Simulation summary

[SevenNet-0 (machine-learned potential)] AgPdLuMg (F-43m): shear modulus (VRH average) = 15.10 GPa, Hill Young's modulus EH = 42.49 GPa, VRH Poisson's ratio = 0.407, polycrystalline longitudinal sound velocity = 3.310 km/s, transverse wave speed cT in a polycrystalline solid = 1.312 km/s, Debye temperature ΘD from the average sound velocity = 164.2 K
[MACE-MPA-0 (machine-learned potential)] SnGaSb (P-3m1), uniaxial strain ε = -3% along [1-100]: lowest optical-branch frequency at the BZ center (negative for an imaginary mode) = 11.48 cm-1
[GGA-PBEsol] SrSi4O9 (P-6c2): Debye temperature ΘD from the average sound velocity = 667.9 K
[GGA-PBEsol] Cr5Ta3 (P4/mmm): formation enthalpy = 0.01 eV atom⁻¹
[BEEF-vdW] Zn2CaBaGe2 (P-3m1): atomic volume = 25.4 Å3/atom
[PET-OMat-S (machine-learned potential)] Ni8Sn (I4/mmm): bulk elastic modulus = 182 GPa
[PET-OMat-S (machine-learned potential)] Sr4SeTe3 (Cmmm): atomic volume = 36.3 Å3/atom
[GGA-PBEsol] Mg2SiS4 (Fd-3m) (remark: doubtful): ε∞ (isotropic average) = 6.031, long-wavelength index of refraction (isotropic average) = 2.456
[GGA-PBEsol] Zr3La (P4/mmm): bulk elastic modulus = 66 GPa
[r²SCAN] FeSi-type RuGe, +1% [110] uniaxial strain, lateral dimensions fixed: lowest optical-branch frequency at the BZ center (negative for an imaginary mode) = 118.8 cm-1
[SCAN+rVV10] InAlS2 (P-1) (remark: doubtful: it includes the strain energy of another functional's geometry): formation enthalpy = -1.00 eV atom⁻¹
[GGA-PBEsol] RuTiHfN3 (I4mm): ρ0λ along c = 62.87 10⁻¹⁶ Ω m²
[PET-OMAD-S (machine-learned potential)] InGa2As3 (Imm2): bulk elastic modulus = 59 GPa
[HSE] PtY2Te (R-3m): calculated band gap = 0.00 eV
[r²SCAN] ZnMgLi2H6 (R3), pressure: 12 GPa: atomic volume = 7.3 Å3/atom
[HSE] ZnAuSc2Si2 (P-6m2), lattice fixed to that of La2AuZnSi2: calculated band gap = 0.00 eV